DFT results

With MACE-MPA-0 (machine-learned potential), we obtain for a neutral V$_{Hg}$ center in Cs$_{2}$PdHgI$_{6}$ (space group I4/mmm) (40-atom supercell, referenced to the pure elements) a defect formation energy of 0.92 eV.
With GGA-PBEsol, we obtain for Fe$_{2}$SbAsS$_{2}$ (space group P-1) a cell volume per atom of 15.0 Å^3/atom.
With HSE06+D3(BJ), we obtain for a Zn$_{Cd}$ center in zinc-blende CdSe (1 out of 16) (remark: doubtful) a calculated largest eigenvalue gap in the neighborhood of the Fermi level of 1.694 eV. In the lab, undoped CdSe (zincblende, F-43m) shows a band gap of 1.7 eV (300 K).
Calculations on Ba2SrTi3O9 (space group Pmm2) with HSE yield a calculated largest eigenvalue gap in the neighborhood of the Fermi level of 3.236 eV and a calculated gap between the highest occupied and lowest unoccupied levels of 3.236 eV.
With GGA-PBE, we obtain for the (0001) surface plane of hexagonal TaSi$_{2}$ (4.4 Å slab) a vacuum work function of 4.33 eV. Measurements on TaSi2 (P6222) find a work function of 4.71 eV (298 K).
With PBEsol+D3, we obtain for the (010) surface of MgCd3S4 (space group P21/m) (7.6 Å film) an ionisation energy of 5.12 eV.
With r²SCAN, we obtain for a neutral Sb$_{In}$ center (next to 1 P and 3 Sb) in In$_{4}$P$_{2}$AsSb (space group R3m) (32-atom supercell, referenced to the pure elements) (remark: doubtful) a defect formation energy of 1.78 eV.
With MS2, we obtain for a two-dimensional crystal of HfSeTe (remark: doubtful) a vacuum work function of 4.85 eV.